Simulation summary

We ran ωB97M-V//r2SCAN+rVV10 on CH3Cl-adsorbed α-cristobalite SiO2 (101) surface, 4.9 single silanol groups/nm² (coverage 0.61 per nm², intact) (remark: the same calculation in r2SCAN+rVV10 missed its lab check) and found that its E_ads (negative for stable adsorption) is -0.39 eV.